First-principles data

Calculations on a Pb_Cd center in CdCN2 [No. 166] (1-in-13 replacement) with HSE06+SOC yield a calculated largest Eg near the Fermi energy of 3.840 eV and a calculated E_LUMO − E_HOMO of 3.840 eV.
With DSH, we obtain for a Ga_Pb center (site 1 of 3) in SrPb3Ti4O12 [No. 38] (1-in-6 replacement) (remark: doubtful) a calculated largest Eg near the Fermi energy of 2.092 eV.
Calculations on a Ge_B center in hexagonal Mg3BN3 (16.7% Ge-doped) with hybrid DFT (HSE06) yield a calculated largest Eg near the Fermi energy of 1.233 eV, a calculated E_LUMO − E_HOMO of 1.233 eV, a total magnetic moment per cell of 1 μ_B and a largest local magnetic moment (spin contribution) of 0.189 μ_B.
Calculations on a Cr_Nb center in pyrochlore Ca2Nb2O7 (1-in-8 replacement) with DFT (r2SCAN) (remark: doubtful) yield a calculated largest Eg near the Fermi energy of 1.088 eV. As measured, undoped Ca2Nb2O7 (phase not stated) has a band gap of 4.3 eV (powder).
Calculations on a Ge_As center in AgAl3As2Se2 [No. 115] (1-in-8 replacement) with r2SCAN+D3(BJ)-ATM yield a calculated largest Eg near the Fermi energy of 1.424 eV and a calculated E_LUMO − E_HOMO of 0.000 eV.
With HSE06+D3(BJ), we obtain for an I_Se center (site 5 of 5) in Hf3Pt2Se10 [No. 12] (3.33% I-doped) a calculated largest Eg near the Fermi energy of 0.507 eV and a calculated E_LUMO − E_HOMO of 0.000 eV.
Calculations on an As_Te center (site 1 of 5) in Pb6SnSe2Te5 [No. 107] (10% As-doped) with hybrid DFT (HSE06) yield a calculated largest Eg near the Fermi energy of 0.668 eV and a calculated E_LUMO − E_HOMO of 0.000 eV.
Calculations on Ta substituting for Ga in wurtzite GaAs [P63mc] (1 in 24) with hybrid DFT (HSE06) yield a calculated largest Eg near the Fermi energy of 0.891 eV, a calculated E_LUMO − E_HOMO of 0.891 eV, a total magnetic moment per cell of 2 μ_B and a largest local magnetic moment (spin contribution) of 1.116 μ_B. Experimentally, undoped GaAs (zincblende, F-43m) has a band gap of 1.4 eV.
With DFT (r2SCAN), we obtain for a Nb_In center in wolframite-type InTaO4 (1-in-4 replacement) a calculated largest Eg near the Fermi energy of 3.333 eV and a calculated E_LUMO − E_HOMO of 0.441 eV.
Calculations on a Vac_O× center (next to 3 Mg and 1 Ti) in inverse spinel Mg2TiO4 [No. 74] (periodic cell with 28 atoms) with DFT (PBEsol) (remark: doubtful: the moment doesn't fit the electron count, so bands are partly filled on this k-mesh) yield a calculated largest Eg near the Fermi energy of 2.057 eV and a calculated E_LUMO − E_HOMO of 0.000 eV.
With hybrid DFT (HSE06), we obtain for Ge2Si5 [I-4m2] a calculated largest Eg near the Fermi energy of 0.985 eV and a calculated E_LUMO − E_HOMO of 0.985 eV.
With Hartree-Fock, we obtain for spinel SnGe2N4 a calculated largest Eg near the Fermi energy of 10.34 eV and a calculated E_LUMO − E_HOMO of 10.34 eV.